Computed values

At the rev-vdW-DF2 level, the reaction Al(N(CH3)2)2(dmap)* → Al(N(CH3)2)(dmap)* + N(CH3)2* on Al/Cu-terminated η2-CuAl(001) (axes b < c < a) (dmap: 1-dimethylamino-2-propoxide) shows a Al-N distance in the transition state (breaking bond) of 3.42 Å, a magnitude of the transition state's imaginary frequency (rigid slab) of 61 cm-1, a net Bader charge on the adsorbate in the transition state of -1.61 e and a zero-point correction to the forward barrier of -0.08 eV.
According to rev-vdW-DF2, CH3CH2OH adsorbed on Ir(111) precovered with 1.9 hfac per nm² (1.61 nm² cell, hfac: hexafluoroacetylacetonate) (remark: this method missed its lab check on clean surfaces) has an adsorption energy (negative if bound) of -1.10 eV.
According to r2SCAN with HSE06 band edges, the point defect C_O in zircon (ZrSiO4) (remark: an unsure finite-size correction; such peaks were too low in GaN) has an emission peak if radiative (electron capture at charge +4) of 2.10 eV.
According to r²SCAN, an O atom (bonded to 2 In and 1 Zn; to 2 In and 2 Zn without the defect; 1.97 Å from the defect) at an O vacancy (charge +2; the missing O was bonded to 3 In and 1 Zn; nearest metals Zn at 2.4 Å, In at 2.4 Å, In at 2.5 Å, In at 2.7 Å and In at 2.9 Å) in amorphous In-Ga-Zn oxide (In:Ga:Zn = 1:3:6) (remark: not checked against measurements; a learned potential made the glass; includes a lasting rearrangement of the glass; without the cell's charged background, about 0.2 eV higher per unit of positive charge; with the core hole its sign may differ) has an initial-state O 1s binding-energy shift (relative to its element's mean in the defect-free film) of 0.16 eV and an initial-state O 1s binding-energy shift (relative to the same atom without the defect) of 0.43 eV.
According to r2SCAN + transition-state theory, oxygen vacancy in amorphous In–Ga–Zn–O (In:Ga:Zn = 1:2:1) (mean of the values at the individual sites) (remark: a learned potential made the glass; not checked against measurements; leaves out hops that are too fast for the theory, which lowers the mean) has a log10 of the lowest-barrier hop's rate per second (charge +2, the vacancy moves, at 250 °C) of 7.1 and a log10 of the lowest-barrier hop's rate per second (charge +2, the vacancy moves, at 400 °C) of 8.4.
At the rev-vdW-DF2 level, the band of the scissor of NH2 bonded to Mo and N (one mode per cell) at the reacting site after the step N2H4 → NHNH2* + H* (N2H4 dissociates at a bond to H) on bare Mo(110) (1.1 nm² cell) (remark: such values missed their lab check in r2SCAN+rVV10; the product may have lower forms) shows a harmonic wavenumber of 1541 cm-1.
At the r2SCAN on HSE06 geometries level, Hf_Si–S_O in α-quartz silica (P3_221) (charge +1, spin 1/2, about C1 symmetry, nucleus: O with 1 Si at 1.61 Å and 1 Hf at 1.93 Å, 2.81 Å from the atom with the most spin) (remark: in a test radical the isotropic part was over 25% off the all-electron value) shows an isotropic ¹⁷O hyperfine coupling a of -18.4 MHz and an axial ¹⁷O hyperfine coupling b (A∥ = a + 2b) of -6.79 MHz.
According to a mean-field microkinetic model on RPBE//rev-vdW-DF2 (worse than guessing on published processes), thermal ALD, film: CoSi, starting surface: CoSi(100), mixed Co/Si termination, pulse sequence: Co2(CO)8, SiH3N(CH3)2 (doses: 10 Pa for 2 s then 100 Pa for 10 s, with 5 s purges) (remark: this model missed its lab check; growth from the precursor alone may be false; the model has no sink for the precursor's carbon, so any that stays limits growth; saturation is unsure, as dense layers rebuild the surface; unlimited, CVD-like growth from an endless supply of gas, off the film's composition, with solid C favoured) has a net Co growth per cycle (200 °C) of 770 atoms/nm² and a net Si growth per cycle (200 °C) of 1500 atoms/nm².
According to r2SCAN molecular dynamics, the recoil ejection of Br from the surface of hydroxylated m-HfO2 (-111) with 2.3/nm² terminal OH and 2.3/nm² bridging OH, subsequently modified by replacing OH with Br (3.1/nm²) (6.028 eV Br recoil perpendicular to and away from the surface, site 0.29 Å below the outermost atom, 2 Br–Hf surface bonds, cell area 1.31 nm², 0 K, one run) has a force pulling the Br back (at 131.8 fs) of 0.49 eV/Å.
According to r2SCAN on HSE06 geometries, the point defect Os_Zr in monoclinic zirconium dioxide (charge -1, spin 1/2, about C1 symmetry, nucleus: Zr with 7 O at 2.06 to 2.26 Å, 3.19 Å from the atom with the most spin) (remark: hardly checked against measurements for such a metal; the isotropic part is numerically unsure by about 3 MHz; the isotropic part lacks core polarization; in a test radical the isotropic part was over 25% off the all-electron value) has an isotropic ⁹¹Zr hyperfine coupling a of -11.8 MHz.
At the LC-ωPBE-D3(BJ)/SMD//B3LYP-D4 level, the aqueous reaction Si(NH2)(NHSiH3)3 + H2O2 → SiH3(NH2) + Si(NH2)(OOH)(NHSiH3)2 (undissociated molecules at 1 mol/L in pure water, no explicit solvent) (remark: checked against only a few measurements) shows a Gibbs energy of reaction at 25 °C of -14.9 kJ/mol.
According to rev-vdW-DF2//r2SCAN+rVV10, initially unpassivated ZrN(100) with oxygen adsorbed to an areal density of 9.5 atoms/nm² (A = 0.84 nm² per surface cell) (remark: a rebuilt layer, which a real surface needn't reach; the slab may be too thin) has a work function of 5.05 eV and a change in work function from the unmodified surface of 2.32 eV.